Computed values

According to r2SCAN, the Ca5Al2Si3O14(111) surface (#15) has a surface energy σ of 1.11 J/m2. According to r2SCAN, the chalcopyrite-type zinc tin antimonide(211) surface has a surface energy σ of 0.54 J/m2. At the r2SCAN+U level, the LiCrMo2O8(01-1) surface (#2) shows a surface energy σ of 0.48 J/m2. According to r2SCAN+U+rVV10, the PdNb2O6(100) surface (#15) (remark: perhaps lowered by a distortion) has a surface energy σ of 0.82 J/m2. According to r2SCAN+rVV10, the (210) surface of EuRh3B (Pm-3m) has a surface energy σ of 2.32 J/m2. According to r2SCAN+rVV10, the thorium dodecaboride(111) surface (#225) has a surface energy σ of 2.79 J/m2. At the r2SCAN level, the (001) surface of Pd9ZnSb2 (P4/mmm) shows a surface energy σ of 1.36 J/m2. According to r2SCAN+U, the manganese(II) metasilicate(22-1) surface (#15) (remark: perhaps lowered by a distortion) has a surface energy σ of 1.14 J/m2. At the r2SCAN level, the Nb3AlC(150) surface (#63) shows a surface energy σ of 2.45 J/m2. According to r2SCAN+rVV10, the (21-31) surface of NaLiBi (P-62m) has a surface energy σ of 0.52 J/m2. According to r2SCAN+U, the Sr2MnSn2O8(110) surface (#12) has a surface energy σ of 1.09 J/m2. According to r2SCAN, the Sr4Cu2O7(131) surface (#65) has a surface energy σ of 0.75 J/m2. At the r2SCAN level, the (211) surface of Zr4NbGa3 (I4/mcm) shows a surface energy σ of 1.91 J/m2. According to r2SCAN, the Sr3Mg16(10-13) surface (#194) has a surface energy σ of 0.77 J/m2. At the r2SCAN level, the (0001) surface of Ag3Au3In (P63/m) shows a surface energy σ of 0.80 J/m2. According to r2SCAN, the AuTa11N12(11-20) surface (#155) has a surface energy σ of 1.77 J/m2. At the r2SCAN level, the AuGaTe(101) surface (#14) shows a surface energy σ of 0.34 J/m2. According to r2SCAN, the Mg3WN4(110) surface (#31) has a surface energy σ of 1.28 J/m2. According to r2SCAN, the Na2TlGdCl6(100) surface (#4) has a surface energy σ of 0.20 J/m2. At the r2SCAN level, the YHf2N3(10-11) surface (#186) shows a surface energy σ of 2.05 J/m2. According to r2SCAN+rVV10, the In2SnS(102) surface (#122) has a surface energy σ of 0.57 J/m2. According to r2SCAN+rVV10, the Hg2CdS3(33-1) surface (#9) has a surface energy σ of 0.44 J/m2. At the r2SCAN+rVV10 level, the elemental phosphorus(111) surface (#12) shows a surface energy σ of 0.14 J/m2. At the r2SCAN level, the Pd4Cu5Si(-121) surface (#2) shows a surface energy σ of 1.59 J/m2.